{"formula": "CCHCCHCO adsorbed on the Ni(111) surface", "xc": "rev-vdW-DF2", "net Bader charge on the adsorbate [e]": -1.18, "work function change on adsorption (one adsorbate per 0.85 nm²) [eV]": -0.35, "highest harmonic wavenumber of the adsorbate [cm-1]": 2998}
{"formula": "bare Rh(111)", "case": "O atom (bonded to 3 Rh of the surface) of reacted O3 (split into O (on Rh) and O2 (on Rh)), coverage 1.01 per nm²", "xc": "RPBE ΔSCF on r²SCAN+rVV10 geometries", "remark": "other products may be lower", "core-level O 1s binding energy (from the Fermi level, calibrated to one measured line) [eV]": 529.95}
{"formula": "bare monoclinic ZrO2(-111)", "case": "ordered monolayer of the carboxylic acid C13H26O2 (R-COOH → RCOO* + H*, R = dodecyl, H* on a surface anion), 4.51 molecules per nm², 2 per cell", "xc": "BEEF-vdW on rev-vdW-DF2 geometries", "remark": "this kind of calculation missed its lab check; such changes were mostly too negative", "change in work function on coating (the step in the vacuum level, with no band bending) [eV]": -1.18}
{"formula": "W substituting for Ti at the (131) twin boundary in C54 TiSi2", "case": "one solute atom per 0.73 nm², with a the shortest axis and c the longest", "xc": "RPBE", "remark": "not checked against measurements", "Rice-Wang change in the work of separation per solute atom (negative if embrittling) (solute at its most stable site on either fracture surface) [eV]": -0.11}
{"formula": "γ-indium monoselenide", "sg": "No. 160", "case": "interstitial tungsten, μi = μi(pure element) for every species", "xc": "HSE", "remark": "a lower state may be missing; a hybrid suits this metal reservoir poorly; not checked against measurements", "formation energy with Fermi level in mid gap [eV]": 4.51, "most stable charge with Fermi level in mid gap [e]": 3, "formation energy with Fermi level at valence band top (charge +3) [eV]": 2.78, "formation energy with Fermi level at valence band top (charge 0) [eV]": 4.82, "formation energy with Fermi level at valence band top (charge -1) [eV]": 5.90}
{"formula": "cyclic adsorbate CH(SiCl)CHCHCHCH on the Si termination of TiSi(210) (lattice constants a > c > b)", "xc": "optB88-vdW//rev-vdW-DF2", "remark": "the same calculation in rev-vdW-DF2 missed its lab check", "formation energy (against HCl(g), SiH4(g), CH4(g) and H2(g)) [eV]": 3.59}
{"formula": "F impurity replacing O at the 180° DW on (010) in the polar o-phase (Pca2_1) of Hf0.5Zr0.5O2", "case": "with the tetragonal pattern reversed and the polar layers in register, which is locally Pbca, cations ordered in planes that alternate along c, charge +1, defect at (0.25, 0.75, 0.25) of the non-polar parent's cell, 3-fold O site, one defect per 53 Å² of wall", "xc": "PBEsol on r²SCAN+rVV10 geometries", "remark": "not checked against measurements; uncorrected for its images' field, which can attract the wall", "binding energy to the wall (positive if they attract) [eV]": 0.004, "size of its energy difference between the two domains [eV]": 0.000}
{"formula": "cadmium selenide (CdSe)", "sg": "No. 186", "case": "Mn_Cd at the (0001) I2 stacking fault, q = 0", "xc": "PBEsol on r²SCAN geometries", "remark": "not checked against measurements", "segregation energy (on the site nearest the fault plane, negative if bound) [eV]": 0.004, "segregation energy (on the lowest site near the fault, negative if bound) [eV]": 0.002}